DFT results

Calculations on Ir5Fe (Cmmm) with r²SCAN yield a near-Fermi-level density of states (DOS, window half-width ≈ 0.4 eV) of 0.904 states/eV per atom and a maximum spin magnetic moment on a single atom of 3.241 Bohr magnetons.
With HSE06, we obtain for SrCaMgTeO6 (Cm) (remark: doubtful: it includes the strain energy of another functional's geometry) an enthalpy of mixing ΔH_mix from the C2/m end members Sr2MgTeO6 and Ca2MgTeO6 of 9.185 meV/atom.
With HSE06+D3(BJ), we obtain for AsOF (Pna21) (remark: without LO-TO splitting) a highest phonon wavenumber at q = 0 (without LO–TO splitting) of 834 cm^-1.
Calculations on VPd3 (Pm-3m) with WC (remark: not the ground state) yield a near-Fermi-level density of states (DOS, window half-width ≈ 0.2 eV) of 1.192 states/eV per atom, a mean carrier speed at the Fermi energy of 2.190 10⁵ m/s, a spin polarization around the Fermi energy of 88.78 % and a maximum spin magnetic moment on a single atom of 1.339 Bohr magnetons.
With r²SCAN+SOC, we obtain for ditungsten nitride (W2N) (P63/mmc) (+4.5% biaxial strain in the (10-10) plane) a near-Fermi-level density of states (DOS, window half-width ≈ 0.2 eV) of 0.506 states/eV per atom, a strain energy of 82.62 meV/atom and a ⟨σ∥⟩ (tension positive) of 22.06 GPa.
With M06-SX, we obtain for Pt2ZrS2Te4 (P3m1) (at 1 GPa) a near-Fermi-level density of states (DOS, window half-width ≈ 0.2 eV) of 0.160 states/eV per atom.
With HSE06, we obtain for SnAlSr (P-6m2) a calculated Eg of 0.00 eV.
Calculations on SnBr2I2 (C2/c) (at 1.5 GPa) with rVV10 yield a mean atomic volume of 35.8 A^3/atom.
Calculations on TaTlSr2O6 (Fm-3m) with PBEsol yield a ΔHf of -2.42 eV/atom.
With HSE06, we obtain for Zn5Se3STe (Cm) (+2% biaxial strain in the (001) plane, other dimensions held) a calculated direct gap Eg,dir of 1.899 eV.
With SCAN, we obtain for B6N5P (Pmm2) a calculated direct gap Eg,dir of 0.678 eV.
Calculations on SnGa2SiSe2 (R3m) with LDA (remark: doubtful: it includes the strain energy of another functional's geometry) yield a ΔHf of -0.22 eV/atom.